DFT results

* Si(110), with one H on each top Si atom versus amorphous HfO2 with 6.7 OH per nm², initial uptake of MoO2Cl2 after the inhibitor (dimethylamino)trimethylsilane (100 Pa; a full layer wherever it stays), precursor at 10 Pa: transition-state theory on optB88-vdW//r2SCAN+rVV10 (no better than guessing on published processes) (remark: r2SCAN+rVV10 missed its lab check on sticking probabilities; first steps on ideal surfaces, not a film's selectivity; one patch of a glass that a learned potential made; the limits are for a further step that takes 1 s or no time; this approach missed its lab check on selectivity) lower limit of log10 of the uptake rate on H-terminated Si(110) over that on HfO2 (250 °C) -8.3, upper limit of log10 of the uptake rate on H-terminated Si(110) over that on HfO2 (250 °C) -6.7